compound, case, functional, remark, short lattice constant of the pseudocubic cell [Å], intermediate pseudocubic lattice constant [Å], longest pseudocubic lattice parameter [Å]
"HfO₂, tetragonal, S.G. P42/nmc, cation sites 6.25% Al and 6.25% Ta", "in-plane lattice fixed to the polar phase's (001) plane at -2% biaxial strain, most stable orientation of this phase, one Hf₂₈Al₂Ta₂O₆₄ special quasirandom structure", DFT-PBEsol, "not checked against measurements; the tetragonal cell is distorted, and is tetragonal only on average", 4.881, 5.125, 5.253
antipolar orthorhombic (Pbca) HfO2 with Sr on 3.12% of the cation sites and compensating vacancies on 1.56% of the O sites, "clamped to the polar phase's (111) plane at -2% biaxial strain, in its own lowest orientation, one quasi-random Hf31SrO63 cell", DFT-PBEsol, not checked against measurements, 4.969, 5.039, 5.194
monoclinic (P21/c) ZrO₂ with La on 6.25% and Si on 3.12% of cation sites and compensating vacancies on 1.56% of O sites, "0 GPa, Zr₂₉La₂SiO₆₃ quasirandom supercell, single configuration", r²SCAN+rVV10, not checked against measurements; the monoclinic phase is strongly distorted, 5.192, 5.201, 5.376
"P42/nmc ZrO₂ containing 6.25 cation% Gd, 6.25 cation% Sc and compensating vacancies on 3.12% of O sites", "0 GPa, Zr₂₈Gd₂Sc₂O₆₂ quasirandom supercell, single configuration", DFT-HSE06, "not checked against measurements; the tetragonal cell is distorted, and is tetragonal only on average", 5.112, 5.130, 5.133
"vacancy-compensated Mg-doped Hf₀.₅Zr₀.₅O₂ (monoclinic, P21/c) with 9.38% Mg on cation sites and 4.69% vacancies on O sites", "0 GPa, Zr₁₅Hf₁₄Mg₃O₆₁ quasirandom supercell, single configuration", DFT-PBEsol, not checked against measurements, 5.128, 5.144, 5.279
antipolar orthorhombic (Pbca) HfO2 with Al on 6.25% of the cation sites and compensating vacancies on 1.56% of the O sites, "clamped to the polar phase's (001) plane at +3% biaxial strain, in its own lowest orientation, one quasi-random Hf30Al2O63 cell", DFT (LDA), not checked against measurements, 4.816, 5.107, 5.322
"antipolar ZrO₂ (orthorhombic, Pbca, No. 61) with cation-site occupancies of 6.25% Y and 3.12% Si and a compensating O-site vacancy fraction of 1.56%", "0 GPa, Zr₂₉Y₂SiO₆₃ quasirandom supercell, single configuration", r²SCAN+rVV10, not checked against measurements, 5.055, 5.106, 5.254
HfO₂:Si (6.25 cat%) in the monoclinic P21/c phase, "in-plane lattice fixed to the polar phase's (001) plane at 0% biaxial strain, most stable orientation of this phase, one Hf₃₀Si₂O₆₄ special quasirandom structure", DFT (LDA), not checked against measurements, 4.948, 5.124, 5.207
charge-compensated Dy-doped tetragonal HfO₂ (P42/nmc) with Dy on 12.5% of cation sites and vacancies on 3.12% of O sites, "0 GPa, Hf₂₈Dy₄O₆₂ quasirandom supercell, single configuration", DFT-HSE06, "not checked against measurements; the tetragonal cell is distorted, and is tetragonal only on average", 5.120, 5.124, 5.142
tetragonal (P42/nmc) HfO2 with Fe on 18.8% of the cation sites and compensating vacancies on 4.69% of the O sites, "stress-free, one quasi-random Hf26Fe6O61 cell", DFT (LDA), "not checked against measurements; the tetragonal cell is distorted, and is tetragonal only on average", 4.984, 5.011, 5.066
"ZrO₂, tetragonal, S.G. P42/nmc, cation sites 3.12% Zn and 3.12% Mo", "0 GPa, Zr₃₀ZnMoO₆₄ quasirandom supercell, single configuration", DFT-PBEsol, not checked against measurements, 5.069, 5.070, 5.181
tetragonal (P42/nmc) ZrO2 with Yb on 18.8% of the cation sites and compensating vacancies on 4.69% of the O sites, "stress-free, one quasi-random Zr26Yb6O61 cell", DFT-r2SCAN, not checked against measurements; the tetragonal cell has distorted in this method; nearer to cubic than to tetragonal, 5.143, 5.147, 5.152
monoclinic (P21/c) ZrO₂ with Gd on 6.25% and Ga on 6.25% of cation sites and compensating vacancies on 3.12% of O sites, "0 GPa, Zr₂₈Gd₂Ga₂O₆₂ quasirandom supercell, single configuration", r²SCAN+rVV10, not checked against measurements, 5.148, 5.197, 5.319
"Pbca HfO₂ doped with 6.25% Sc on the cation sublattice, with 1.56% charge-compensating plus 3.12% uncompensated vacancies on the O sublattice", "0 GPa, Hf₃₀Sc₂O₆₁ quasirandom supercell, single configuration", DFT-PBEsol, not checked against measurements, 4.988, 5.036, 5.206
"vacancy-compensated Fe-doped ZrO₂ (monoclinic, P21/c) with 12.5% Fe on cation sites and 3.12% vacancies on O sites", "0 GPa, Zr₂₈Fe₄O₆₂ quasirandom supercell, single configuration", r²SCAN+rVV10, not checked against measurements, 5.094, 5.206, 5.257
"antipolar orthorhombic (Pbca) ZrO2 with La on 12.5% of the cation sites and compensating vacancies on 3.12% of the O sites, with the dopants clustered on neighbouring sites", "stress-free, Zr28La4O62 cell", r²SCAN+rVV10, not checked against measurements, 5.104, 5.188, 5.300
charge-compensated Co-doped tetragonal Hf₀.₅Zr₀.₅O₂ (P42/nmc) with Co on 9.38% of cation sites and vacancies on 4.69% of O sites, "0 GPa, Zr₁₅Hf₁₄Co₃O₆₁ quasirandom supercell, single configuration", r²SCAN+rVV10, not checked against measurements, 5.061, 5.066, 5.148
polar Pca2₁ phase of Hf₀.₅Zr₀.₅O₂ with 6.25 cat.% Gd and compensating vacancies on 1.56% of O sites, "in-plane lattice fixed to the polar phase's (001) plane at +3% biaxial strain, most stable orientation of this phase, one Hf₁₅Zr₁₅Gd₂O₆₃ special quasirandom structure", DFT (LDA), not checked against measurements, 4.914, 5.166, 5.369
charge-compensated Sr-doped tetragonal Hf₀.₅Zr₀.₅O₂ (P42/nmc) with Sr on 3.12% of cation sites and vacancies on 1.56% of O sites, "in-plane lattice fixed to the polar phase's (111) plane at -1% biaxial strain, most stable orientation of this phase, one Zr₁₆Hf₁₅SrO₆₃ special quasirandom structure", DFT-PBEsol, "not checked against measurements; the tetragonal cell is distorted, and is tetragonal only on average", 5.094, 5.103, 5.149
"antipolar Hf₀.₅Zr₀.₅O₂ (orthorhombic, Pbca, No. 61) with cation-site occupancies of 3.12% Al and 3.12% Ga and a compensating O-site vacancy fraction of 1.56%", "0 GPa, Hf₁₅Zr₁₅AlGaO₆₃ quasirandom supercell, single configuration", r²SCAN+rVV10, not checked against measurements, 5.001, 5.061, 5.215
tetragonal (P42/nmc) ZrO2, "clamped to the polar phase's (101) plane at +2% biaxial strain, in its own lowest orientation", r²SCAN+rVV10, not checked against measurements, 5.079, 5.162, 5.231
polar Pca2₁ phase of ZrO₂ with 6.25 cat.% Y and compensating vacancies on 1.56% of O sites, "in-plane lattice fixed to the polar phase's (001) plane at -2% biaxial strain, most stable orientation of this phase, one Zr₃₀Y₂O₆₃ special quasirandom structure", DFT-r2SCAN, not checked against measurements, 4.986, 5.190, 5.319
charge-compensated B-doped tetragonal HfO₂ (P42/nmc) with B on 6.25% of cation sites and vacancies on 1.56% of O sites, "0 GPa, Hf₃₀B₂O₆₃ quasirandom supercell, single configuration", DFT-HSE06, "not checked against measurements; the tetragonal cell is distorted, and is tetragonal only on average", 5.059, 5.068, 5.193
"nitrogen-doped t-HfO₂ (P42/nmc), anion-site dopant fraction 3.12%, compensating oxygen-vacancy fraction 1.56% of O sites", unstrained Hf₃₂O₆₁N₂ supercell, DFT-PBEsol, "not checked against measurements; the tetragonal cell is distorted, and is tetragonal only on average", 5.055, 5.072, 5.145
tetragonal (P42/nmc) ZrO2 with Ti on 6.25% of the cation sites, "clamped to the polar phase's (111) plane at +3% biaxial strain, in its own lowest orientation, one quasi-random Zr30Ti2O64 cell", r²SCAN+rVV10, "not checked against measurements; the tetragonal cell is distorted, and is tetragonal only on average", 5.098, 5.123, 5.278
tetragonal (P42/nmc) Hf0.75Zr0.25O2, "stress-free, one quasi-random Hf24Zr8O64 cell", DFT-r2SCAN, -, 5.066, 5.067, 5.207
polar orthorhombic ZrO₂ with Ge substituting for 6.25% of the cations, "in-plane lattice fixed to the polar phase's (001) plane at -1% biaxial strain, most stable orientation of this phase, one Zr₃₀Ge₂O₆₄ special quasirandom structure", DFT (LDA), not checked against measurements, 4.948, 5.054, 5.176
"vacancy-compensated Al-doped HfO₂ (monoclinic, P21/c) with 12.5% Al on cation sites and 3.12% vacancies on O sites", "in-plane lattice fixed to the polar phase's (001) plane at +2% biaxial strain, most stable orientation of this phase, one Hf₂₈Al₄O₆₂ special quasirandom structure", DFT-r2SCAN, not checked against measurements, 5.054, 5.082, 5.383
tetragonal (P42/nmc) Hf0.5Zr0.5O2 with In on 12.5% of the cation sites and Ta on 12.5% of the cation sites, "stress-free, one quasi-random Hf12Zr12In4Ta4O64 cell", r²SCAN+rVV10, not checked against measurements, 5.065, 5.076, 5.227
"vacancy-compensated Ca-doped Hf₀.₅Zr₀.₅O₂ (monoclinic, P21/c) with 3.12% Ca on cation sites and 1.56% vacancies on O sites", "0 GPa, Zr₁₆Hf₁₅CaO₆₃ quasirandom supercell, single configuration", DFT-r2SCAN, not checked against measurements, 5.147, 5.205, 5.324
tetragonal (P42/nmc) HfO2 with Ca on 6.25% of the cation sites and compensating vacancies on 3.12% of the O sites, "clamped to the polar phase's (001) plane at +2% biaxial strain, in its own lowest orientation, one quasi-random Hf30Ca2O62 cell", DFT-PBEsol, "not checked against measurements; the tetragonal cell is distorted, and is tetragonal only on average", 5.023, 5.122, 5.343
tetragonal (P42/nmc) ZrO2 with Ge on 9.38% of the cation sites, "stress-free, one quasi-random Zr29Ge3O64 cell", DFT (LDA), not checked against measurements, 5.007, 5.064, 5.065